First-principles data

monoclinic ZnMgSSe (Pm), 1 + 1 superlattice by GGA-PBE -> mean distance from Zn to its 4 nearest neighbours 2.449 Å, mean distance from Mg to its 4 nearest neighbours 2.502 Å